SrNb2O6 [P4/mmm] (+1.5% biaxial strain in the (001) plane) was studied in PBEsol (remark: doubtful), where its CBM effective mass equals 0.40 m_0.
Within r2SCAN, LuSi2NbO8 [I-4m2] is found to have a CBM effective mass of 2.20 m_0.
Within PBEsol, Al8As7Sb [Pm] (+2.4% uniaxial strain along [010]) is found to have a CBM effective mass of 0.29 m_0.
GeSiO4 [Cmmm] (-0.8% uniaxial strain along [100]) was studied in PBE, where its CBM effective mass equals 0.34 m_0.